{"compound": "nickel gold fluoride (NiAu2F8)", "space_group": "#14", "method": "r²SCAN+U", "E above hull [meV per atom]": 0.0, "mass per unit volume [g cm⁻³]": 6.62, "SOC-corrected formation energy [eV per atom]": -1.533}
{"compound": "lithium tantalum oxide (LiTa3O8)", "space_group": "#15", "system": "N_O defect, Wyckoff position 8f (0.12, 0.32, 0.08)", "method": "HSE06", "(2+/3+) level relative to the valence band maximum [eV]": 1.47, "(2+/3+) level's depth below the conduction band minimum [eV]": 3.51}
{"compound": "chalcopyrite AgInTe2", "system": "Mg_In defect", "method": "r²SCAN+rVV10 with HSE06 band edges", "(-/0) level relative to the valence band maximum [eV]": 0.03, "(-/0) level's depth below the conduction band minimum [eV]": 0.96}
{"compound": "Sc2CF2", "space_group": "P-3m1", "method": "r²SCAN+rVV10 with HSE06 band edges", "Fermi-level limit for hole doping measured upward from the top of the valence band [eV]": 0.52, "n-type Fermi-level limit below the conduction band edge [eV]": -1.19}
{"compound": "delafossite AgScO2", "system": "(01-12)-oriented surface, terminated by O over AgSc, from the bulk band edges", "method": "r2SCAN", "electron affinity χ [eV]": 3.04}
{"compound": "BaAg2CuV2O8", "space_group": "#2", "method": "r2SCAN", "magnetization M [Bohr magnetons per atom]": 0.00}
{"compound": "monoclinic HfO2", "system": "migration of the sulfur interstitial, 2+ charge state", "method": "r2SCAN", "remark": "this method missed its lab check", "diffusion barrier in the (1 0 0) plane [eV]": 2.49}
{"compound": "Cu2B2SeS3", "space_group": "C2", "system": "Se on B's site", "method": "HSE06", "(3-/2-) level relative to the valence band maximum [eV]": 2.22, "(3-/2-) level's depth below the conduction band minimum [eV]": 0.35}
{"compound": "monoclinic ZrO2", "space_group": "P21/c", "system": "Ga on Zr's site next to Ta on Zr's site", "method": "HSE06", "metastable (2-/-) level relative to the valence band maximum [eV]": 5.20, "metastable (2-/-) level's depth below the conduction band minimum [eV]": 0.01}
{"compound": "MgGeAs2", "space_group": "#122", "system": "As_Ge defect", "method": "r²SCAN with HSE06 band edges", "no-phonon line energy for hole trapping by the defect in charge state 0 [eV]": 0.97, "reorganisation energy λ for hole capture by a centre of charge 0 [eV]": 0.17, "⟨ħω⟩ (h⁺ capture, initial q = 0) [meV]": 25, "lower limit of the Huang-Rhys parameter for hole capture at q = 0": 6.8, "classical barrier for nonradiative hole capture in charge state 0 [eV]": 0.97, "luminescence band maximum for radiative capture of a hole by the defect with charge 0 [eV]": 0.81}
{"compound": "low quartz (SiO2)", "system": "V_O-S_O", "method": "HSE06", "remark": "S_O–v_O(+2) has rearranged away from the named sites; S_O–v_O(+2) may not be converged", "M_tot (q = +2) [μ_B]": 0}
{"compound": "ZnTe", "space_group": "F-43m", "system": "Sb on Te's site", "method": "HSE06", "emission linewidth at 300 K for electron capture by the 0 charge state [eV]": 0.24}